Calculated properties

## thermal atomic layer deposition of Rh on Rh(211) using [RhCl(PF₃)₂]2 and NH₃, doses: 10 Pa for 2 s then 100 Pa for 10 s, with 5 s purges
a mean-field microkinetic model on optB88-vdW//rev-vdW-DF2 (worse than guessing on published processes) results
remark: this model missed its lab check; every site acts as a step edge in the model; unlimited, CVD-like growth from an endless supply of gas, with solid Rh2P favoured
net Rh growth per cycle at 400 °C: 16 atoms/nm²